Computed values

CuPt-ordered Ga0.5Al0.5As ([0001] axis strained uniaxially by -0.75%) was studied in SevenNet-l3i5 (machine-learned potential), where its lowest q = 0 optical phonon frequency ν_opt (minus sign if imaginary) equals 68.87 cm⁻¹.
SrSnO3 [Imma] was studied in rigid-ion Morse (force field), where its lowest q = 0 optical phonon frequency ν_opt (minus sign if imaginary) equals 31.39 cm⁻¹.
Measurements on PbTiO3 (P4mm) find an electronic permittivity of 6.25 and a refractive index of 2.75 (tetragonal, at 589 nm). Within DFT (PBE), tetragonal perovskite PbTiO3 is found to have a lowest q = 0 optical phonon frequency ν_opt (minus sign if imaginary) of 94.91 cm⁻¹, an average ε_∞ of 6.148 and an isotropically averaged refractive index n(λ → ∞) of 2.480.
Cs2PbZnBr6 [Pmm2] was studied in PET-OMat-S (machine-learned potential), where its lowest q = 0 optical phonon frequency ν_opt (minus sign if imaginary) equals -121.1 cm⁻¹.
Within SevenNet-0 (machine-learned potential), ordered Ta0.25Nb0.75WMo [Cm] is found to have a lowest q = 0 optical phonon frequency ν_opt (minus sign if imaginary) of 66.39 cm⁻¹.
Within PET-OMat-S+D3(BJ) (machine-learned potential), ordered MoS1.5Te0.5 [P3m1] ([0001] axis strained uniaxially by -0.75%) is found to have a lowest q = 0 optical phonon frequency ν_opt (minus sign if imaginary) of 31.06 cm⁻¹.
Within DFT-LDA, TlAlPAs [P3m1] is found to have a lowest q = 0 optical phonon frequency ν_opt (minus sign if imaginary) of 49.91 cm⁻¹.
rhombohedral Sb (biaxially strained by +1% in the (0001) plane) was studied in DFT (PBE), where its lowest q = 0 optical phonon frequency ν_opt (minus sign if imaginary) equals 97.90 cm⁻¹.
In experiments on Cs2LiYCl6 (Fm-3m), the refractive index is 1.81 (at 305 nm). elpasolite Cs2LiYCl6 was studied in DFT (PBEsol), where its lowest q = 0 optical phonon frequency ν_opt (minus sign if imaginary) equals 42.26 cm⁻¹, its average ε_∞ equals 3.073, its isotropically averaged refractive index n(λ → ∞) equals 1.753 and its double refraction (n_e − n_o) equals 0.000.
InGaP2 [P3m1] (-1.6% biaxial strain in the (0001) plane) was studied in DFT (PBE), where its lowest q = 0 optical phonon frequency ν_opt (minus sign if imaginary) equals 61.87 cm⁻¹.
ordered InAs0.5P0.5 [P-4m2] was studied in DFT (PBEsol), where its lowest q = 0 optical phonon frequency ν_opt (minus sign if imaginary) equals 55.83 cm⁻¹.
In3P2As [P3m1] was studied in DFT (PBE), where its lowest q = 0 optical phonon frequency ν_opt (minus sign if imaginary) equals 37.67 cm⁻¹.
Te-I (biaxially strained by -0.75% in the (11-20) plane) was studied in PBE+D3(BJ), where its lowest q = 0 optical phonon frequency ν_opt (minus sign if imaginary) equals 80.68 cm⁻¹.
Within MACE-MPA-0 (machine-learned potential), ordered CdS0.5Se0.5 [P4/mmm] ([001] axis strained uniaxially by -0.8%) is found to have a lowest q = 0 optical phonon frequency ν_opt (minus sign if imaginary) of 26.84 cm⁻¹.
Within PET-OMat-S (machine-learned potential), MnCoPtNi5 [Pmmm] is found to have a lowest q = 0 optical phonon frequency ν_opt (minus sign if imaginary) of 112.7 cm⁻¹.
Within DFT (PBE), HfNbO4 [C2/m] is found to have a lowest q = 0 optical phonon frequency ν_opt (minus sign if imaginary) of -30.53 cm⁻¹.